Simulation summary

formula  symmetry  case  method  result
MgCdZn3Te5  Cm  -  WC  effective mass of electrons 0.09 m_e
(0 1 0) orthorhombic TiAl surface  Pmma  17.4-Å-thick slab  EAM (force field)  surface energy γ 1.13 J/m^2
(1 0 1) tetragonal AgCu4 surface  P4/mmm  10.6-Å-thick slab  r2SCAN+SOC  electronic density of states near the Fermi level (within about 0.2 eV) 0.305 states/eV per atom
tetragonal CsAgCl3  I4/mmm  neutral silver-on-chlorine antisite (5-fold site), 40-atom host supercell  r²SCAN  electronic density of states near the Fermi level (within about 0.4 eV) 0.247 states/eV per atom